Simulation summary

1. amorphous form of InGaZnO4, O atom (neighbours Zn at 1.97 Å (which has 4 O), Ga at 2.01 Å (6 O), In at 2.11 Å (5 O), In at 2.54 Å (5 O)), quenched structure 5, no defects, broadening of 1 eV, energy axis shifted so the ZnO peak matches experiment: r2SCAN with half a core hole (remark: not checked against measurements; a learned potential made the glass) peak cross-section of the O K-edge absorption (1st of 3 peaks) 0.81 Mb, peak cross-section of the O K-edge absorption (2nd of 3 peaks) 1.11 Mb, peak cross-section of the O K-edge absorption (3rd of 3 peaks) 0.87 Mb